First-principles data

When an O atom (bonded to 1 In, 1 Ga and 1 Zn; 3.36 Å from the defect) at interstitial H (charge -1; as a hydroxyl; nearest metals Ga at 2.4 Å, In at 2.7 Å, Ga at 2.7 Å, In at 2.9 Å and Ga at 3.2 Å) in non-crystalline InGaZnO<sub>4</sub> formed by cooling at 3 kelvin per picosecond is calculated with r2SCAN (remark: such values missed their lab check; a learned potential made the glass; it may ionize in a larger cell; metals trap two of the electrons, and in HSE06 such forms are almost never as stable as charge +1), the ¹⁷O quadrupolar coupling constant C_Q is 5.20 MHz and the η<sub>Q</sub> is 0.18.